Calculated properties

We ran r²SCAN+rVV10, for the best-conducting or the mean polarisation on monoclinic In5Sn2Bi5 (C2/m) and found that its lowest plasmon energy for the electric field along the most conductive direction or averaged over directions is 12.52 eV.
We ran r²SCAN, for the best-conducting or the mean polarisation on NbTeSe (P3m1) (remark: above a zero of ε1 at 0.37 eV that is too damped to count) and found that its lowest plasmon energy for the electric field along the most conductive direction or averaged over directions is 19.74 eV.